Simulation summary

| compound | case | functional | remark | result |
|---|---|---|---|---|
| amorphous-phase HfO₂, θ(F) = 6.7 nm⁻² | reaction HfBr2* + F* + SiBr4(g) → HfBr3* + SiFBr3(g) at a top Hf atom (originally bonded to 5 F and 1 O), 1.19 nm^2 surface supercell | ωB97M-V//r2SCAN+rVV10 | not checked against measurements; a state may be metastable; one patch of a glass that a learned potential made; the surface is metastable, as it has a lower form | reaction energy of the ligand's uptake -0.29 eV |
| otherwise H-covered Si(001)-2×1, strained by −3.0% in its plane | reaction Cl* + H* → HCl(g) (recombinative desorption) at the two atoms of one dimer (Si-Cl and Si-H), 2.22 nm² cell | r2SCAN+rVV10 | not checked against measurements | ΔE to the non-interacting products (reaction energy) 3.05 eV; ΔE(ads. products), pre-desorption reaction energy 2.77 eV; desorption energy of the gas-phase product 0.28 eV |
| bare amorphous InGaZnO₄ substrate | C atom (in C2H5; bonded to 2 H and C, and to Ga of the surface) of reacted GaEt3 (split into C4H10Ga (on O) and C2H5 (on Ga)), 0.86 nm⁻² coverage | HSE06 ΔSCF on r2SCAN+rVV10 geometries | its lab check passed, but had no case like this; one small patch, and a learned potential made the glass; other products may be lower | C 1s core-electron binding energy (CEBE) from the adsorbate-free substrate's vacuum level on a scale anchored to one measured line 289.47 eV |
| F-covered RuAl(110) at a coverage of 12.0 F atoms/nm², starting from the clean surface | removal of one surface atom as RuF5(g), 1.00 nm^2 surface supercell | rev-vdW-DF2//r2SCAN+rVV10 | not checked against measurements; a rebuilt layer, which a real surface needn't reach; an upper bound; r2SCAN+rVV10's magnetism here may be an artefact | E_removal (easiest site found, any ligands from the surface) 13.75 eV |